| crystal | functional | remark | bond dissociation enthalpy (BDE) at 298 K [kJ/mol] |
|---|---|---|---|
| the gas-phase reaction CrO2(OiPr)2 → CrO2(OiPr) + OiPr | r2SCAN-D4//PBE0-D3(BJ) | not checked against measurements | 335.5 |